Computed values

At the r2SCAN level, Pt₉SbZn₂ (P4/mmm, tetragonal) shows a worst-axis ρ0λ of 27.2 ×10⁻¹⁶ Ω m².
At the r2SCAN+rVV10 level, TlUH2Br8 (P-1) shows a ΔE to next VB (same spin) of 0.34 eV and a ΔE to VB top of opposite spin of 0.32 eV.